Task: estimate the RPBE-D3//r2SCAN+rVV10 result for HCOOH on the clean rutile TiO2(110) surface (coverage 0.87 per nm², reacted: split into CHO2 (on Ti) and H (on O), 1 O-H bond opened) (remark: depends on the slab's thickness; other products may be lower).
Answer: reactive adsorption energy from the gas (negative if exothermic) -1.55 eV

Task: estimate the PBE0-D3(BJ) result for the gas-phase reaction SiEtF3 → SiEtF2 + F.
Answer: Si-F bond length to the leaving ligand in the reactant 1.580 Å, total WMBO to the leaving ligand 0.68, compliance-based force constant of the bond that breaks 563 N/m, QTAIM charge of the leaving ligand in the reactant -0.85 e and electronic dissociation energy to unrelaxed fragments 669 kJ/mol

Q: What does RPBE//rev-vdW-DF2 give for the reaction Al(hfac)(CH3)2* → Al(CH3)2* + hfac* on Ru(0001) (hfac: hexafluoroacetylacetonate) (remark: this method puts whole depositions too far uphill)?
A: The reaction energy with each species adsorbed separately is 0.53 eV.

Task: estimate the optB88-vdW//rev-vdW-DF2 result for loss of one I atom from adsorbed MoO2I to the surface, forming MoO2* and I*, on Si-terminated MoSi2(112) in the tetragonal phase (remark: the same calculation in rev-vdW-DF2 missed its lab check; the surface itself rearranges).
Answer: activation barrier relative to the adsorbed reactant 0.07 eV

Q: What does DD-PBE0 on HSE06 geometries give for H_i in HfO2 [Pca21] (charge 0, spin 1/2, about C1 symmetry, nucleus: H with 1 O at 1.05 Å and 3 Hf at 2.30 to 2.54 Å, part of the defect and with the most spin) (remark: this charge is never the stable one; the electron may be partly the host's own)?
A: The ¹H Fermi contact coupling is 54.9 MHz, the T(¹H) (A∥ = A_iso + 2T) is 22.0 MHz and the Voronoi atomic spin population ρ is 0.279 electrons.

Q: What does detailed balance with unit sticking on rev-vdW-DF2 give for the C2H2 adsorbate on the Co/Si-terminated CoSi(100) facet (remark: this method missed its lab check on binding energies)?
A: The log10(k_d/s⁻¹) for desorption at 200 °C is -4.1, the log10(k_d/s⁻¹) for desorption at 300 °C is -0.4 and the log10(k_d/s⁻¹) for desorption at 400 °C is 2.2.

Task: estimate the HSE06 + Boltzmann transport with a constant mean free path result for LuMo6Se8 Chevrel phase (crystal structure from r2SCAN) (remark: the same calculation in r2SCAN missed its lab check; the mean Hall coefficient's sign depends on the scattering that is assumed; so anisotropic that a polycrystal's value can lie far from the mean).
Answer: Hall carrier concentration n_H at 295 K (from the magnitude of the mean R_H) 1.60 ×10²² cm⁻³ and Hall mobility at 295 K normalized to a 1 nm mean free path 0.770 cm2/V·s

Task: estimate the ωB97X-D3(BJ) result for the gas-phase protonolysis TS for TiF4 + (CH3)2NNH2 → Ti(CH3N(CH3)NH)F3 + HF (on the S = 0 spin surface).
Answer: bond-breaking Ti···F distance 2.30 Å, Mayer bond order of the breaking Ti–F bond 0.32, bond-breaking H···N distance 1.39 Å, Mayer bond order of the breaking H–N bond 0.29, d(Ti–N) of the forming bond 2.02 Å and MBO(Ti···N) for the bond being formed 1.06